Simulation summary

LDA on r2SCAN+rVV10 geometries run on a free-standing (001) film of 6 cation layers cut from polar orthorhombic (Pca21) Hf0.5Zr0.5O2, polar axis c, Hf and Zr in alternate planes, 1×2 cell, with 2 × (OH⁻ added on the positive face and H⁺ added on the negative face), doped with 2 La for Hf and 1 O vacancy per 53 Å² cell, dopants in the middle layers (remark: not checked against measurements; the doped film is only metastable; sensitive to the arrangement of H; its sign can depend on which middle layer the dopants took) finished: vacuum-level offset of the doped film minus that of the undoped film (positively polarized surface relative to negatively polarized surface) = -0.07 eV
r2SCAN+rVV10 run on freestanding HfO2 membrane with (001) faces and 6 cation layers, derived from the polar oIII polymorph (Pca2_1), 1×2 slab, polar c axis, OH⁻ and H⁺ adsorbed on the positive and negative faces respectively (2 each), 2 La-for-Hf substitution and 1 O vacancy, counts per 52 Å² cell, dopants mid-slab (remark: not checked against measurements; the doped film is only metastable; sensitive to the arrangement of H; its sign can depend on which middle layer the dopants took) finished: vacuum-level offset of the doped film minus that of the undoped film (positively polarized surface relative to negatively polarized surface) = -1.53 eV